Calculated properties

We ran RPBE//r2SCAN+rVV10 on the etch step Cl2(g) → Cl (on a further Si) + Cl (on a further Si), with the surface's Si-Si and Si-Si parted, and Si-H formed (the first reaction of Cl2 near the Ge-Si back bond of (*Si)GeCl3) on Si(111):H with one H per top Si (1.15 nm² cell) (remark: not checked against measurements) and found that its initial-state adsorption energy E_ads (negative values indicate binding) is 0.27 eV and its energy of the product relative to the separated reactants is -0.11 eV.
When the reaction O-ZrI3* + H2O → O-ZrI2(OH)* + HI (co-reactant's ligand exchange; following O-H* + ZrI4 → O-ZrI3* + HI; the grafted Zr is bonded to one O and one OH of the surface) on α-cristobalite SiO2(101) with a single-silanol density of 4.9 nm⁻² (1.63 nm² cell) is calculated with r2SCAN+rVV10 (remark: not checked against measurements; includes a rearrangement of the surface), the initial-state adsorption energy ΔE_ads (negative if energetically favourable) is -1.07 eV.
When the etch step (*Ge)Ge(OH)3 + H2O(g) → *GeH + Ge(OH)4(g) (H2O breaking the last Ge-Ge back bond) on H/Ge(111) at a coverage of one H on every top-layer Ge atom (1.25 nm² cell) is calculated with rev-vdW-DF2//r2SCAN+rVV10 (remark: not checked against measurements), the binding energy of the reactant to the surface (negative if bound) is -0.49 eV, the E(separated products) − E(separated reactants) is 0.48 eV, the adsorbed product complex energy with respect to the isolated reactants is 0.23 eV and the desorption energy of the gas-phase product is 0.25 eV.
When the reaction SiH2Cl2 → SiH2Cl* + Cl* (dissociative adsorption) on bare α-Al2O3(0001) (1.37 nm² cell) is calculated with RPBE//r2SCAN+rVV10 (remark: not checked against measurements), the initial-state adsorption energy ΔE_ads (negative if energetically favourable) is 0.01 eV, the E(product) − E(separated reactants) is -0.95 eV and the reaction energy referenced to the separated reactants, for the most favorable site found is -1.27 eV.
When the etch step (*N)2(*NH)Si(OH) + H2O(g) → (*N)2Si(OH)2···*NH2 (H2O adding across the Si-N back bond (to *NH), with a neighbouring group of the surface as the proton's relay) on amorphous Si3N4 with 4.3 NH2 and 4.3 NH per nm² (at the Si that starts bonded to O at 1.64, N at 1.71, N at 1.79 and N at 1.86 Å, 1.16 nm² cell) is calculated with RPBE//r2SCAN+rVV10 (remark: not checked against measurements; one patch of a glass that a learned potential made; one site of one small amorphous model; the surface is metastable, as it has a lower form), the binding energy of the reactant to the surface (negative if bound) is -0.29 eV.
When the reaction OH* + HCOOH → O2CH* + H2O (surface group's replacement) on hydroxylated bixbyite In2O3(111) (3.4 bridging OH nm⁻²) (1.78 nm² cell) is calculated with rev-vdW-DF2//r2SCAN+rVV10 (remark: not checked against measurements; a more strongly bound state lies off this path), the binding energy before reaction (negative if bound) is -0.80 eV.
We ran HSE06-D3(BJ)//r2SCAN+rVV10 on the reaction SiHCl3(g) → SiCl3* + H* (dissociative adsorption) at the two atoms of one dimer (bare Si and bare Si) on otherwise H-covered 3C-SiC(001)-2×1 (1.52 nm² cell) (remark: not checked against measurements) and found that its binding energy before reaction (negative if bound) is -0.76 eV and its E(product) − E(separated reactants) is -3.28 eV.
When the reaction O-Zr(NMe2)3* + H2O → O-Zr(NMe2)2(OH)* + HNMe2 (co-reactant's ligand exchange; following O-H* + Zr(NMe2)4 → O-Zr(NMe2)3* + HNMe2; the grafted Zr is bonded to two O of the surface) on hydroxylated monoclinic-phase HfO2 (-111), OH site density 2.3 per nm² terminal plus 2.3 per nm² bridging (1.31 nm² cell) is calculated with RPBE//r2SCAN+rVV10 (remark: not checked against measurements), the binding energy before reaction (negative if bound) is -0.61 eV, the energy of reaction between isolated reactants and isolated products is -0.91 eV, the product-complex energy relative to the separated reactants (products adsorbed, not yet desorbed) is -0.52 eV and the desorption energy of the gaseous product is -0.39 eV.